| Formula | Symmetry | Case | Theory | Remark | Result |
|---|---|---|---|---|---|
| (10-10) rubidium nickel tribromide surface | P6₃/mmc, no. 194 | 12.5 Å film | HISS | not the ground state | magnetic moment 0.40 μB per atom |
| Hg2ZnCdS4 | Cm | - | PET-OMat-S (machine-learned potential) | - | shear modulus (VRH average) 19.60 GPa; Young's modulus E in the Hill approximation 52.43 GPa; Hill-averaged Poisson ratio 0.338; aggregate compressional wave velocity VP 3.684 km/s; S-wave velocity of the polycrystalline material 1.824 km/s; θD from the mean sound velocity 208.7 K |